r2SCAN+D3(BJ) run on Hf3S3Se2Te (space group R3), nanosheet, thickness of 2 layers finished: conduction band minimum below the vacuum level = 4.89 eV
DFT-r2SCAN run on SrO (space group P63/mmc), (10-11) surface plane, film thickness 11.9 Å finished: conduction band minimum below the vacuum level = 2.41 eV; vs lab value: SrO (Fm-3m): electron affinity 1 eV
vdW-DF-cx run on BaAg2SiSe2Te2 (space group C2), (100) surface plane, film thickness 11.0 Å (remark: doubtful: the cells may differ in a second way, such as a distortion that only some of them made, so their differences needn't come from the stated change) finished: conduction band minimum below the vacuum level = 3.56 eV
r2SCAN+rVV10 run on Mn2ZrWO8 (space group Cmmm), (010) surface plane, film thickness 10.5 Å (remark: not the ground state) finished: conduction band minimum below the vacuum level = 5.68 eV
HISS run on Ca2SnTe3 (space group P-3m1), (10-10) surface, 11.6 Å film finished: conduction band minimum below the vacuum level = 2.73 eV
DFT-PBEsol run on KZnSb (space group P63/mmc), (11-20) surface plane, film thickness 9.0 Å finished: conduction band minimum below the vacuum level = 2.77 eV
DFT-r2SCAN run on Cs5AgBr4 (space group I4/mmm), (110) surface, 3.6 Å film finished: conduction band minimum below the vacuum level = 0.98 eV
HISS run on ordered BaCd0.5Zn0.5OS (space group P3m1), (11-20) surface plane, film thickness 10.2 Å finished: conduction band minimum below the vacuum level = 1.63 eV
DFT-r2SCAN run on MgCN2 (space group R-3m), (11-20) surface plane, film thickness 6.5 Å finished: conduction band minimum below the vacuum level = 1.58 eV
HSE12s run on Na2Fe2OSe2 (space group I4/mmm), (100) surface plane, film thickness 8.0 Å (remark: doubtful) finished: conduction band minimum below the vacuum level = 2.63 eV
DFT-PBEsol run on BiNbO4 (space group Cmc21), (110) surface plane, film thickness 7.6 Å finished: conduction band minimum below the vacuum level = 4.30 eV
DFT-r2SCAN run on RbLiWO4 (space group I-4), (100) surface plane, film thickness 14.4 Å finished: conduction band minimum below the vacuum level = 2.20 eV